Simulation summary

compound	system	functional	remark	BE(C 1s) relative to E_vac of the surface prior to adsorption (single-line experimental calibration) [eV]
dried a-SiO2 slab with a free OH coverage of 1.4 nm⁻² and strained Si exposed at the surface	C atom (bonded to 3 H, and to Si of the surface) of intact adsorbed AlMe3, at a coverage of 0.69/nm²	HSE06 ΔSCF on r²SCAN+rVV10 geometries	its lab check passed, but had no case like this; one small patch, and a learned potential made the glass; the surface is metastable, as it has a lower form; partly dissociated, with a bond stretched by over 18%; at best metastable, as a reacted form is lower	290.55